Calculated properties

crystal; symmetry; case; functional; remark; result
Ru₄AuAl₅; P4/mmm, no. 123; -; PET-OMat-S (machine-learned potential); without LO-TO splitting; top optical phonon 359 cm-1
ordered In₀.₃₇₅Ga₀.₆₂₅Sb; P3m1, no. 156; neutral vacancy on the In sublattice (site 3 of 3), cell size N_atoms = 48; r²SCAN+D4; doubtful: the moment doesn't fit the electron count, so bands are partly filled on this k-mesh; "net spin moment of the cell 0.556 μB; largest spin moment on one atom 0.124 μB"